Simulation summary

the (001) surface of monoclinic (P21/c) HfO2, with water at a chemical potential of -1.0 eV from a free molecule's energy at 0 K, lowest termination found
functional: r2SCAN+rVV10
remark: this method missed its lab check
surface energy: 1.18 J/m²